When gaseous CoH(cod) (name: (1,5-cyclooctadiene)hydridocobalt) is calculated with ωB97X-D3(BJ) (remark: a ground state's spin is unsure), the Hirshfeld charge on the Co atom is 0.07 e, the Hirshfeld charge on the lone H on the central Co is -0.23 e, the Hirshfeld charge on the 1,5-cyclooctadiene ligand is 0.17 e, the Hirshfeld spin population on the Co atom is 2.06, the Hirshfeld spin population on the lone H on the central Co is 0.00 and the Hirshfeld spin population on the 1,5-cyclooctadiene ligand is -0.06.